{"formula": "tetragonal TiW₂Al₅", "sg": "P4/mmm", "xc": "r2SCAN", "unit-cell parameter a [Å]": 3.869, "c-axis lattice parameter [Å]": 8.097, "calculated density [g/cc]": 7.543, "nearest-neighbor distance averaged over all atoms [Å]": 2.735, "minimum first-shell distance around Ti [Å]": 2.735, "maximum first-shell Ti–neighbour separation r_max [Å]": 2.802}